{"compound": "wolframite-type manganese molybdate", "method": "r²SCAN+U", "remark": "without scattering by spins", "lattice thermal conductivity along the a axis at 300 K from the Boltzmann transport equation with r2SCAN+U [W m⁻¹ K⁻¹]": 4.49, "lattice contribution to the thermal conductivity along b at 300 K (Peierls–Boltzmann equation, r2SCAN with a Hubbard U correction) [W m⁻¹ K⁻¹]": 2.73, "κ_ph ∥ c (300 K, BTE, r2SCAN with Hubbard U) [W m⁻¹ K⁻¹]": 7.07, "largest eigenvalue of κ_lat (r2SCAN+U, phonon BTE, T = 300 K) [W m⁻¹ K⁻¹]": 7.14, "κ_l,avg (300 K, isotopically pure, BTE, r²SCAN+U) [W m⁻¹ K⁻¹]": 4.80}
{"compound": "barium antimonate", "space_group": "P-31m, trigonal", "method": "r²SCAN", "magnetization M [μB/atom]": 0.0}
{"compound": "Sr3CrS5", "space_group": "P63/mcm, hexagonal", "method": "r²SCAN", "minimum plasma energy over polarizations [eV]": 0.05, "ratio of the two largest principal plasma energies (smaller/larger)": 0.01, "planar-surface α_s [%]": 70, "visible light transmission (VLT) at 10 nm film thickness [%]": 77, "−ε_1/ε_2 at 633 nm": 0.00, "optical reflectance for 633 nm light [%]": 17}
{"compound": "silicon monosulfide", "space_group": "Cmc21, orthorhombic", "method": "strained cells' levels (r²SCAN, without spin-orbit coupling)", "deformation potential constant for holes [eV]": 1.9}
{"compound": "ordered Sn0.125Ge0.875Te", "space_group": "R3m, rhombohedral", "system": "(01-15) surface", "method": "r²SCAN+rVV10", "surface energy per unit area [J m-2]": 0.4}
{"compound": "GdRh", "space_group": "Pm-3m", "method": "r²SCAN", "calculated bandgap [eV]": 0.0}
{"compound": "MoP2O7", "space_group": "C2, monoclinic", "method": "r²SCAN+U", "calculated bandgap [eV]": 1.5}
{"compound": "Ca6CdMnO8", "space_group": "P4/mmm", "method": "r²SCAN+U", "bulk modulus K [GPa]": 124}
{"compound": "molybdenum diselenide", "space_group": "R3m, rhombohedral", "method": "phonons at Γ and the response to a field (r²SCAN+rVV10)", "ε_s (AMSET input)": 13.3, "effective polar optical phonon energy [meV]": 38}
{"compound": "double perovskite Ba2MgTeO6", "method": "HSE", "calculated bandgap [eV]": 4.1}
{"compound": "Ba2CdS3", "space_group": "Pnma, orthorhombic", "method": "r²SCAN", "ΔH_f [eV atom⁻¹]": -1.9}
{"compound": "Na2GeSe3", "space_group": "P21/c", "system": "(100) surface", "method": "r²SCAN", "surface energy per unit area [J m-2]": 0.2}
{"compound": "Na5Ca2", "space_group": "R-3m, rhombohedral", "method": "r²SCAN", "remark": "the magnetic order is undecided", "highest magnetic moment on any atom [Bohr magnetons]": 0.06, "magnetisation μ_0M [T]": 0.01, "spin polarization ratio at the Fermi energy (absolute value) [%]": 7}
{"compound": "LiBS3", "space_group": "Pnma, orthorhombic", "method": "r²SCAN+rVV10", "ΔH_f [eV atom⁻¹]": -0.7}
{"compound": "SrSn3S4", "space_group": "R-3m", "method": "HSE", "calculated E_g (direct) [eV]": 0.61, "calculated electronic band gap E_g with SOC included [eV]": 0.56}
{"compound": "CaAl2Se4", "space_group": "Cccm, orthorhombic", "method": "a photodiode's simulation (drift-diffusion, with HSE06's gap and AMSET on r²SCAN's bands)", "photodiode f_3dB [GHz]": 5.56, "bandwidth-efficiency product [GHz]": 5.56, "photocurrent density at saturation [A/cm²]": 561.0, "quantum efficiency η at λ = 213 nm [%]": 100}
{"compound": "Y3NiSn2", "space_group": "Pnma", "method": "r²SCAN+rVV10", "calculated bandgap [eV]": 0.0}
{"compound": "Sc3PdAl3Si2", "space_group": "P-62m, hexagonal", "method": "r²SCAN", "ΔH_f [eV atom⁻¹]": -0.8}
{"compound": "ordered Cd0.8Zn0.2Te", "space_group": "R3m, rhombohedral", "system": "start: r²SCAN", "method": "GW (G0W0 from r²SCAN)", "calculated bandgap [eV]": 1.7, "experiment": "Cd0.8Zn0.2Te (alloy, F-43m): optical gap = 1.57 eV (300 K, transmission cut-on energy, optical transmission)"}
{"compound": "LiAlO2", "space_group": "P41212", "method": "r²SCAN", "volumetric mass density [g/cm³]": 2.63, "decomposition energy (negative if stable) [meV atom⁻¹]": 11, "cohesive energy of the solid [eV atom⁻¹]": 5.67, "experiment": "density = 2.55 g/cm³ (γ)"}
{"compound": "La4Cu3Sb8", "space_group": "I-42m, tetragonal", "method": "r²SCAN", "bulk modulus K [GPa]": 67}
{"compound": "β-zirconium oxide phosphate", "system": "(100) surface", "method": "r²SCAN+rVV10", "surface energy per unit area [J m-2]": 0.7}
{"compound": "LaBiO2I2", "space_group": "Pmma, orthorhombic", "method": "r²SCAN+D4", "volumetric mass density [g/cm³]": 6.77, "decomposition energy (negative if stable) [meV atom⁻¹]": 1}
{"compound": "Nb3W2Mo4", "space_group": "P-3m1, trigonal", "method": "r²SCAN", "mean atomic volume [Å^3/atom]": 16}